Within WC, the (100) monoclinic Ag2GaAl6 surface (space group C2/m) (film thickness 4.2 Å) is found to have a theoretical bandgap energy of 0.00 eV.
Within GGA-PBEsol, rhombohedral caesium calcium iodide (space group R-3c) is found to have a theoretical bandgap energy of 3.76 eV.